Computed values

| Crystal | Space group | System | Method | Result |
|---|---|---|---|---|
| RhNbO4 | I4_1md, No. 109 | - | PBEsol | calculated E_g (direct) 0.935 eV |
| ordered Cs2SnBr0.5Cl1.5I2 | C2/m, No. 12 | - | PET-OMAD-S+D3(BJ) (machine-learned potential) | transverse elastic wave velocity in the polycrystal 1.097 km/s; θ_D from elastic constants 108.0 K |
| ZrTa2Ir2Ga2 | R-3m, No. 166 | - | PBEsol | mean atomic volume 17.8 Å^3/atom |
| Hf5Co4Pd | P4/mmm, No. 123 | neutral Pd_Hf (site 1 of 3), 40-atom cell, μ_i = μ_i(pure element) | MACE-MPA-0 (machine-learned potential) | defect formation energy -0.11 eV |
| T′-La2CuO4 | - | P_O (4-fold site), sublattice concentration 1/20 | HSE06 | substitution energy E_sub 5.67 eV |
| Sc2V3O8 | C2/m, No. 12 | - | MACE-MPA-0 (machine-learned potential) | bulk modulus B 166 GPa |
| InGa4Sb5 | I-4 | (100) surface, 19.6 Å film | HISS+SOC | ionization energy 4.91 eV |
| SrZn2 | P63/mmc | (10-10) surface, 15.0 Å film | PBEsol | DOS within ~0.2 eV of E_F 0.572 states/eV per atom |
| (100)-oriented LaIrAuGa2 surface | P4/nmm, No. 129 | 6.4 Å thick film | r2SCAN | workfunction 3.94 eV |
| (100)-oriented ordered SrS0.8Se0.2 surface | C2/m, No. 12 | 12.3 Å thick film | r2SCAN | CBM depth below vacuum 2.30 eV |
| Cd2OSe | Pnma | - | PBEsol | mean atomic volume 19.9 Å^3/atom |
| Sr2In | P31m | neutral In vacancy (9-fold site), 27-atom cell | HSE06 | DOS within ~0.4 eV of E_F 0.532 states/eV per atom |